LAK on r2SCAN geometries run on amorphous oxide with a metal composition of In:Ga:Zn = 1:3:6, O atom (bonded to 1 Ga and 3 Zn; 3.45 Å from the defect) at interstitial H (charge -1; as a hydroxyl; nearest metals Zn at 2.6 Å, Zn at 2.7 Å, Zn at 2.9 Å, Ga at 3.0 Å and In at 3.2 Å) (remark: such values missed their lab check; a learned potential made the glass; it may ionize in a larger cell; metals trap two of the electrons, and in HSE06 such forms are almost never as stable as charge +1) finished: ¹⁷O quadrupole coupling constant (C_Q) = -1.84 MHz
PBEsol run on α-cristobalite SiO2(101) with 4.9 single silanols per nm², band of the Zr-O stretch of OH bonded to Zr (mixed with the motion of the slab's own bonds; one mode per cell) at the reacting site after the step Zr-O-H* + HfCl4 → Zr-O-HfCl3* + HCl (earlier: ZrCl4 binds at O-H and loses Cl as HCl, then H2O replaces the grafted group's Cl with OH, releasing HCl (three times)), 1.6 nm² cell (remark: not checked against measurements; the product may have lower forms; less sure, as it couples to atoms that were held) finished: per-cell infrared absorption intensity for light polarized normal to the surface = 0.1 km/mol
LAK on r2SCAN geometries run on amorphous InGaO_x (In/Ga = 1/2), O atom (bonded to 3 Ga at 1.79 to 2.08 Å), melt-quench model no. 4, without defects (remark: such values missed their lab check; a learned potential made the glass) finished: ¹⁷O quadrupole coupling constant (C_Q) = 4.38 MHz
ωB97M-V//ωB97X-D3(BJ) run on gas-phase dissociative electron attachment e⁻ + PtHMe(cod) → PtMe(cod) + H⁻, cod: 1,5-cyclooctadiene (remark: not checked against measurements) finished: thermochemical threshold at 0 K = 2.72 eV
HSE06-D3//r2SCAN+rVV10 run on MoO2Cl2 adsorbed on bare NiO(100), coverage 0.73 per nm², intact (remark: not checked against measurements; no Hubbard U) finished: electronic adsorption energy ΔE_ads, exothermic negative = -1.89 eV
LAK ΔSCF on r2SCAN geometries run on amorphous oxide with a metal composition of In:Ga:Zn = 1:1:2, In atom (with a share of the trapped electrons; neighbours O at 2.11, 2.12, 2.25 and 2.44 Å; nearest metal Ga at 2.67 Å; 4.56 Å from the defect) at interstitial H (charge -1; as a hydroxyl; nearest metals Zn at 2.5 Å, Zn at 2.6 Å, Zn at 2.6 Å, Zn at 2.6 Å and In at 2.7 Å) (remark: not checked against measurements; a learned potential made the glass; it may ionize in a larger cell; metals trap two of the electrons, and in HSE06 such forms are almost never as stable as charge +1; includes a lasting rearrangement of the glass; without the cell's charged background, about 0.2 eV higher per unit of positive charge) finished: In 3d binding energy relative to the average for indium in the defect-free film = -0.31 eV
LAK ΔSCF on r2SCAN geometries run on amorphous Ga-Zn oxide (Ga:Zn = 1:2), O atom (of those within 4 Å) whose 1s level changes most at an O vacancy (charge 0) (remark: not checked against measurements; a learned potential made the glass; some sites include a lasting rearrangement of the glass) finished: avg. ΔBE(O 1s) (28 sites, vs. mean O BE of the defect-free film) = -0.23 eV, lowest O 1s core-level shift among 28 sites, relative to the mean O 1s binding energy of the defect-free film = -0.96 eV, ΔBE(O 1s) relative to the O mean in the defect-free film (max of 28 sites) = 1.10 eV, dispersion (1 s.d.) of oxygen 1s core-level shifts among 28 sites = 0.56 eV, average O 1s BE shift for the 6 sites with 2 Ga and 1 Zn nearest neighbors (vs. the O mean in the defect-free film) = 0.15 eV, average O 1s BE shift for the 5 sites with 1 Ga and 2 Zn nearest neighbors (vs. the O mean in the defect-free film) = -0.44 eV
CCSD(T)//PBE0-D3(BJ) run on gas-phase reaction CH2CNCCH → CHCNC + CH2 (remark: not checked against measurements) finished: 298 K enthalpy of reaction = 387.1 kJ mol⁻¹
HISS run on cubic diamond (C), vacancy-O pair (V_C–O_C), spin state with total moment 0 μB for defect charge +2 and 1 μB for defect charge +1 (remark: may be a broken-symmetry spin state; this method missed its lab check) finished: (2+/1+) charge transition level above the VBM = 0.16 eV, (2+/1+) charge transition level below the CBM = 5.86 eV
r2SCAN+rVV10 run on wurtzite Al0.86Sc0.14N(0001) film sandwiched between Nb-terminated NbN(111) electrodes under short-circuit conditions, 8-cation-layer film, minority cations ordered in zigzag chains, NaCl-type NbN electrodes strained to the film's lattice, monodomain, sharp interfaces (remark: the same calculation in HSE06 missed its lab check) finished: E_C − E_F at the interface that the polarisation points away from = 1.07 eV, Schottky barrier for electrons Φ_Bn (P toward the contact) = 2.11 eV, hole Schottky barrier height with polarization pointing away from the interface = 2.89 eV, hole Schottky barrier height with polarization pointing toward the interface = 1.85 eV
ωB97M-V/SMD//B3LYP-D4 run on the aqueous cleavage of the Si-Ge bond of SiHF2-GeH3 (a cluster model of SiGe) by F⁻, 3 further explicit waters, etchant at 1 mol/L, associative path (remark: this method missed its lab check; ωB97M-V's barriers for Ge and SiGe are far above those from measured etch rates) finished: log10 k_Eyring (second order, per bond, k in L mol⁻¹ s⁻¹, dilute limit, 25 °C) = 7.7
transition-state theory on r2SCAN+rVV10 with PBEsol's prefactor run on a single Al adatom on Rh(111) under 3% of biaxial tension (remark: not checked against measurements; the slab's magnetism may be an artefact) finished: Γ_hop per path in the easiest direction at 25 °C = 2.6e+08 s⁻¹, Γ_hop per path in the easiest direction at 100 °C = 1.9e+09 s⁻¹, Γ_hop per path in the easiest direction at 250 °C = 1.7e+10 s⁻¹, Γ_hop per path in the easiest direction at 400 °C = 6e+10 s⁻¹
DD-PBE0 on HSE06 geometries run on zinc-blende GaP (space group F-43m), Cu on Ga's site, charge -1, spin 1/2, about C1 symmetry, nucleus: P with 4 Ga at 2.36 to 2.39 Å, 5.93 Å from the atom with the most spin (remark: the isotropic part lacks core polarization) finished: A_iso(³¹P) = 25.7 MHz, dipolar ³¹P hyperfine coupling T (A∥ = A_iso + 2T) = 13.5 MHz
CCSD(T)//ωB97X-D3(BJ) run on ligand-exchange pathway from Ti(CH3)Cl3 + AlH(CH3)2 to TiHCl3 + Al(CH3)3 in the gas phase (remark: not checked against measurements) finished: H(products) − H(reactants) at 298 K = 18.1 kJ mol⁻¹
HSE06 run on wurtzite AlN (space group P6_3mc), B-B pair (B_Al–B_Al), charge -1, spin 1/2, about C1 symmetry, nucleus: Al with 4 N at 1.88 to 2.01 Å, 3.18 Å from the atom with the most spin (remark: this charge is never the stable one) finished: ²⁷Al C_Q = 8.19 MHz, electric field gradient asymmetry parameter = 0.31, Voronoi atomic spin population ρ = 0.021 electrons, local s-channel spin population (PAW-sphere projection) = 0.009 electrons, p-orbital spin population in the atom's PAW sphere = 0.007 electrons, d-orbital spin population in the atom's PAW sphere = 0.001 electrons
r²SCAN run on amorphous oxide with a metal composition of In:Ga:Zn = 2:3:1, O atom (bonded to 2 In and 1 Ga; 2.92 Å from the defect) at an O vacancy holding one H (charge -1; as H on metal; the missing O was bonded to 1 In, 2 Ga and 1 Zn; nearest metals In at 1.6 Å, Ga at 2.0 Å, Ga at 2.1 Å, Zn at 2.7 Å and Ga at 3.5 Å) (remark: not checked against measurements; a learned potential made the glass; it may ionize in a larger cell; metals trap two of the electrons, and in HSE06 such forms are almost never as stable as charge +1; without the cell's charged background, about 0.2 eV higher per unit of positive charge; with the core hole its sign may differ) finished: initial-state O 1s core-level binding energy shift relative to the O average in the defect-free film = -0.59 eV, change in the atom's initial-state O 1s binding energy on introducing the defect = -0.13 eV
harmonic transition-state theory on r2SCAN+rVV10//rev-vdW-DF2 run on dissociation of adsorbed H2 into 2 H adatoms on Ir(111) at a Cp coverage of 1.2 nm⁻², slab area 1.61 × 10⁻¹⁴ cm² per cell (remark: the same calculation in rev-vdW-DF2 missed its lab check on clean surfaces' barriers; the saddle is mainly another motion than the bond's breaking) finished: decadic logarithm of the forward rate coefficient in s⁻¹ at 200 °C = 11.6, decadic logarithm of the forward rate coefficient in s⁻¹ at 300 °C = 11.8, decadic logarithm of the forward rate coefficient in s⁻¹ at 400 °C = 12.0, log₁₀(k_−1/s⁻¹), reverse step, per site with θ = 1 for each reacting adsorbate, T = 300 °C = 4.4, log10 of the reactive sticking coefficient at 300 °C, neglecting site blocking by the layer = -0.5
HSE06 run on oxygen vacancy near the HfO2/GaN(0001) interface, amorphous HfO2 on GaN(000-1) (N face), interface no. 2, 2.1 Å from the interface into the HfO2, site with 3 Hf nearest neighbours (remark: one site in one model; this method missed its lab check) finished: vertical trap level above E_V of GaN, charge state +1 → 0 = 3.81 eV, structural relaxation energy after vertical charging, q = +1 to q = 0 = 0.93 eV, vertical trap level above E_V of GaN, charge state 0 → +1 = 1.82 eV, structural relaxation energy after vertical charging, q = 0 to q = +1 = 1.06 eV, ΔQ (+1/0) = 5.5 amu^½ Å
HSE06 on r2SCAN geometries run on amorphous InZnO_x (In/Zn = 1/1), O atom (bonded to 4 In; to 3 In and 1 Zn without the defect; 2.44 Å from the defect) at an O vacancy with one H 2.3 Å away (charge -1; as H on metal; the missing O was bonded to 1 In and 3 Zn; the metals nearest to the vacant site are In at 1.5 Å, Zn at 1.7 Å, Zn at 1.9 Å, Zn at 2.4 Å and Zn at 3.4 Å) (remark: such values missed their lab check; a learned potential made the glass; it may ionize in a larger cell; metals trap two of the electrons, and in HSE06 such forms are almost never as stable as charge +1) finished: ¹⁷O quadrupole coupling constant (C_Q) = 3.27 MHz
CCSD(T)//ωB97X-D3(BJ) run on the gas-phase ligand exchange Ta(CH3)2Cl3 + Al(CH3)3 → Ta(CH3)3Cl2 + Al(CH3)2Cl (remark: not checked against measurements) finished: H(products) − H(reactants) at 298 K = -19.7 kJ mol⁻¹
HSE06 run on HfO2/SiO2/(001) Si heterostructure, Hf atom (bonded to 7 O at 1.96 to 2.40 Å; 0.3 Å into the amorphous SiO2 from the SiO2/HfO2 interface nearest the channel's lower face) in a stack (remark: one small model of the interface) finished: ground-state Hf partial charge from intrinsic atomic orbitals = 1.61 e
LDA on r2SCAN+rVV10 geometries run on a shorted capacitor of polar (Pca21) Hf0.5Zr0.5O2 (001) between W(110) electrodes, 8 cation planes thick, ordered alloy, bcc W strained to fit the film, abrupt single-domain model, polarization counted from cubic fluorite, with Mo in place of the metal of the electrode's first plane at its top interface, polarized toward the top interface (remark: the same calculation in HSE06 missed its lab check) finished: E_C − E_F at the interface that the polarisation points away from = 1.22 eV, Schottky barrier for electrons Φ_Bn (P toward the contact) = 1.31 eV, hole Schottky barrier height with polarization pointing away from the interface = 2.78 eV, hole Schottky barrier height with polarization pointing toward the interface = 2.69 eV
RPBE run on Be segregated at the Σ5 (210)[001] symmetric tilt grain boundary in bcc Mo, one impurity atom per 0.89 nm² (remark: the same calculation in r2SCAN missed its lab check) finished: min E_seg vs. substitutional solute in bulk Mo (E_seg < 0: segregation favored) = -1.45 eV
transition-state theory on rev-vdW-DF2//r2SCAN+rVV10 run on otherwise clean Ge(001)-2×1, reaction SnH3* → SnH2* + H* (decomposition of an adsorbed fragment; the group's H moves to a surface Ge atom that is bonded to its site, and its Sn atom bonds to a surface Ge atom that is bonded to its site) at neighbouring atoms of two dimers in one row (Ge-SnH3 and Ge-H), 2.56 nm² cell (remark: r2SCAN+rVV10 missed its lab check on barriers; a state with two lone dangling bonds may have a lower, spin-polarized form) finished: decadic logarithm of the kinetic constant for passing over the barrier, k in s⁻¹, at 300 °C = 10.4, decadic logarithm of the kinetic constant for passing over the barrier, k in s⁻¹, at 400 °C = 10.7, decadic logarithm of the kinetic constant for passing over the barrier, k in s⁻¹, at 500 °C = 10.9